the reaction RuCp2* → Ru(Cp)* + (Cp)* on Ru(0001) precovered with 10.1 O per nm², 1.59 nm² cell by harmonic transition-state theory on RPBE//rev-vdW-DF2 (remark: includes a transfer of charge that depends on the cell, and is probably overstated; DFT didn't follow the whole path; may be too fast, as any rise to the separated fragments isn't counted) → log10 of the forward rate constant in s⁻¹ at 200 °C -17.2, log10 of the forward rate constant in s⁻¹ at 300 °C -11.9, log10 of the forward rate constant in s⁻¹ at 400 °C -8.2
reaction Mo((CH3)3CN)2Cl2* → Mo((CH3)3CN)Cl2* + (CH3)3CN* on Mo(110) by harmonic transition-state theory on rev-vdW-DF2 (remark: this method missed its lab check on barriers; the barrier may be far too high, as the path may not begin at the reactant's lowest pose; it probably has a faster way to split; further bonds break past the saddle) → log10 of the forward rate constant in s⁻¹ at 200 °C 7.1, log10 of the forward rate constant in s⁻¹ at 300 °C 7.9, log10 of the forward rate constant in s⁻¹ at 400 °C 8.4, log10 γ at 300 °C, γ = reaction probability per gas-surface collision 0.0